r2SCAN+rVV10 gives an α-In2Se3-type monolayer of In2S3 (at -2% biaxial strain, uniform polarization reversal at fixed lattice, starting with the fourfold metal below and sixfold above, s is the path length over all atoms) (remark: not checked against measurements) an energy relative to the start at s = 0.38 Å of 4.8 meV per 5-atom cell, an energy relative to the start at s = 0.83 Å of 12.2 meV per 5-atom cell, an energy relative to the start at s = 1.24 Å of 5.3 meV per 5-atom cell, an energy relative to the start at s = 1.63 Å of -23.2 meV per 5-atom cell, an energy relative to the start at s = 1.99 Å of -61.0 meV per 5-atom cell and an energy relative to the start at s = 2.39 Å of -84.4 meV per 5-atom cell.